Calculated properties

With r²SCAN, we obtain for InGaZnO4 (R3m) with Sc on 6.25% of the Zn sites (7.7×10²⁰ cm⁻³) (crystal with Ga and Zn in separate layers, periodic array of neutral dopants, at the undoped r2SCAN lattice, no spin-orbit coupling) (remark: not checked against measurements) a number of free electrons per dopant of 1.